Calculated properties

With r²SCAN+rVV10, we obtain for TcBr4 [Pbca] an EFG Vzz (Tc) of 2.77 ×10²¹ V/m², an asymmetry parameter of the electric field gradient at Tc of 0.24, an abs(CQ) for Tc of 8.65 MHz and a Tc NQR frequency ν_NQR (highest line) of 1.43 MHz.
With r2SCAN meta-GGA, we obtain for TcRu [P-6m2] an EFG Vzz (Tc) of -1.24 ×10²¹ V/m², an asymmetry parameter of the electric field gradient at Tc of 0.00, an abs(CQ) for Tc of 3.87 MHz, a Tc NQR frequency ν_NQR (highest line) of 0.645 MHz, an EFG Vzz (Ru) of -2.36 ×10²¹ V/m² and an asymmetry parameter of the electric field gradient at Ru of 0.00.
Calculations on Sc₂Rh₃Si [#166] with r2SCAN meta-GGA yield an EFG Vzz (Sc) of 0.95 ×10²¹ V/m², an asymmetry parameter of the electric field gradient at Sc of 0.00, an abs(CQ) for Sc of 5.05 MHz, a Sc NQR frequency ν_NQR (highest line) of 1.08 MHz, an EFG Vzz (Rh) of 11.0 ×10²¹ V/m² and an asymmetry parameter of the electric field gradient at Rh of 0.91.
With r²SCAN+U, we obtain for TlZnVF6 [Imma] an EFG Vzz (Tl) of -7.39 ×10²¹ V/m², an asymmetry parameter of the electric field gradient at Tl of 0.20, an EFG Vzz (Zn) of -3.18 ×10²¹ V/m², an asymmetry parameter of the electric field gradient at Zn of 0.56, an abs(CQ) for Zn of 9.39 MHz and a Zn NQR frequency ν_NQR (highest line) of 2.67 MHz.
With r²SCAN+rVV10, we obtain for Sr₂TeS [#194] an EFG Vzz (Sr) of -0.28 ×10²¹ V/m², an asymmetry parameter of the electric field gradient at Sr of 0.00, an abs(CQ) for Sr of 2.07 MHz, a Sr NQR frequency ν_NQR (highest line) of 0.344 MHz, an EFG Vzz (Te) of 7.96 ×10²¹ V/m² and an asymmetry parameter of the electric field gradient at Te of 0.00.
Calculations on Ni6Cu2N [Fm-3m] with r2SCAN meta-GGA yield an EFG Vzz (Ni) of 5.72 ×10²¹ V/m², an asymmetry parameter of the electric field gradient at Ni of 0.00, an abs(CQ) for Ni of 22.4 MHz, a Ni NQR frequency ν_NQR (highest line) of 11.2 MHz, an EFG Vzz (Cu) of 0.00 ×10²¹ V/m² and an EFG Vzz (N) of 0.00 ×10²¹ V/m².
With r2SCAN meta-GGA, we obtain for Ba₂AgZn₂Al [#72] an EFG Vzz (Ba) of 2.48 ×10²¹ V/m², an asymmetry parameter of the electric field gradient at Ba of 0.11, an abs(CQ) for Ba of 14.2 MHz, a Ba NQR frequency ν_NQR (highest line) of 7.09 MHz, an EFG Vzz (Ag) of 4.73 ×10²¹ V/m² and an asymmetry parameter of the electric field gradient at Ag of 0.45.
Calculations on MnSnO₄ [#109] with r²SCAN+U yield an EFG Vzz (Mn) of 2.15 ×10²¹ V/m², an asymmetry parameter of the electric field gradient at Mn of 0.49, an abs(CQ) for Mn of 17.2 MHz, a Mn NQR frequency ν_NQR (highest line) of 4.94 MHz, an EFG Vzz (Sn) of 8.65 ×10²¹ V/m² and an asymmetry parameter of the electric field gradient at Sn of 0.14.
Calculations on LiMn₃Br₈ [#166] with r²SCAN+U+rVV10 yield an EFG Vzz (Li) of 0.00 ×10²¹ V/m², an EFG Vzz (Mn) of 0.30 ×10²¹ V/m², an asymmetry parameter of the electric field gradient at Mn of 0.16, an abs(CQ) for Mn of 2.43 MHz and a Mn NQR frequency ν_NQR (highest line) of 0.724 MHz.
With r²SCAN+rVV10, we obtain for C₁₃H₁₄FNO₂S₂Si [#2] an EFG Vzz (F) of 30.0 ×10²¹ V/m² and an asymmetry parameter of the electric field gradient at F of 0.09.
Calculations on Na₂LiIBr₆ [#1] with r²SCAN+rVV10 yield an EFG Vzz (Li) of -0.21 ×10²¹ V/m², an asymmetry parameter of the electric field gradient at Li of 0.30, an abs(CQ) for Li of 0.203 MHz, a Li NQR frequency ν_NQR (highest line) of 0.103 MHz, an EFG Vzz (I) of -156 ×10²¹ V/m² and an asymmetry parameter of the electric field gradient at I of 0.11.
With r2SCAN meta-GGA, we obtain for Ag₃SiF₇ [#8] an EFG Vzz (Si) of 0.39 ×10²¹ V/m² and an asymmetry parameter of the electric field gradient at Si of 0.45.